DFT results

| Formula | Space group | System | Theory | Remark | Result |
|---|---|---|---|---|---|
| SiGe9 | No. 119 | - | DFT-r2SCAN | - | average electron effective mass 0.13 m0 |
| Pb2Zn5S5Se2 | No. 160 | constrained to the Cd2Zn5S5Se2 lattice | DFT-HSE06 | - | calculated direct gap Eg,dir 1.930 eV |
| CH3F2NOS | P-1 | at 0.5 GPa | r2SCAN+D3(BJ) | doubtful | direction-averaged hole mass mh (harmonic mean) 5.975 m0 |
| Sn5S2SeTe2 | No. 107 | - | DFT-PBEsol | doubtful | onset of the high-absorption region (α ≥ 10/μm) 0.348 eV |
| TaMoRu3Co3 | No. 115 | shear strain of +2.25% between the [100] and [001] directions | DFT-r2SCAN | - | density of electronic states g(E) within roughly 0.2 eV on either side of the Fermi level 0.847 states/eV per atom; strain-induced change in total energy 3.952 meV atom⁻¹; shear stress component 4.291 GPa |
| Mg2STe | R3m | - | DFT-PBEsol | - | ΔHf -1.06 eV/atom |
| α-WC | - | (11-20) biaxial strain, ε = -0.75% | MS-PBEl | - | density of electronic states g(E) within roughly 0.2 eV on either side of the Fermi level 0.142 states/eV per atom; strain-induced change in total energy 3.337 meV atom⁻¹; average in-plane stress (σxx + σyy)/2 (tensile > 0) -6.680 GPa |
| BeZnSnGeP4 | No. 39 | - | vdW-DF2 | - | average electron effective mass 0.26 m0 |
| Ga2AlB2As5 | Cm | Cm order with 50% unlike pairs | MACE-MPA-0 (machine-learned potential) | - | energy relative to the Cm ordering with 42% unlike pairs -0.384 meV atom⁻¹ |
| Na2AgP | No. 63 | - | DFT-PBEsol | - | ΔHf -0.33 eV/atom |
| MgCoNi2B | P4/mmm | - | DFT-PBEsol | - | Voigt–Reuss–Hill shear modulus 88.01 GPa; Hill-averaged Young's modulus 226.0 GPa; elastic constant C11 376.9 GPa; elastic constant C12 66.12 GPa; elastic constant C13 72.82 GPa; elastic constant C33 393.7 GPa |
| Au8Ag3 | C2/m | -1.5% biaxial strain in the (001) plane | DFT-HSE06 | - | density of electronic states g(E) within roughly 0.4 eV on either side of the Fermi level 0.226 states/eV per atom |